Computed values

## GaN, vacancy-F pair (V_Ga–F_N), charge 0, spin 1/2, about C1 symmetry, nucleus: Ga with 4 N at 1.93 to 1.95 Å, 1.93 Å from the atom with the most spin
hybrid DFT (HSE06) results
remark: the isotropic part lacks core polarization
smallest-magnitude principal value of the ⁶⁹Ga hyperfine tensor: -90.3 MHz
⁶⁹Ga A-tensor eigenvalue of intermediate magnitude: -99.7 MHz
gallium-69 hyperfine parameter along the principal axis of strongest coupling: -103 MHz

## monoclinic Ga₂O₃, O-O pair (Oᵢ–Oᵢ), charge -1, spin 1/2, about Ci symmetry, nucleus: Ga with 5 O at 1.84 to 1.98 Å, 1.97 Å from the atom with the most spin, mean of 2 alike
hybrid DFT (HSE06) results
remark: this charge is never the stable one; the isotropic part lacks core polarization
smallest-magnitude principal value of the ⁶⁹Ga hyperfine tensor: -32.7 MHz
⁶⁹Ga A-tensor eigenvalue of intermediate magnitude: -33.2 MHz
gallium-69 hyperfine parameter along the principal axis of strongest coupling: -34.9 MHz